Calculated properties

| Compound | Space group | Functional | Unscreened plasma energy of free electrons [eV] | Lowest plasmon [eV] | Plasmonic quality −ε1/ε2 at 633 nm | Sunlight absorbed by an opaque piece [%] | Daylight through a 10 nm film [%] | Width of hyperbolic range [eV] |
|---|---|---|---|---|---|---|---|---|
| Mo4W3Ta | Pmmm | r2SCAN meta-GGA | 7.16 | 12.29 | 0.06 | 36 | 19 | 0.00 |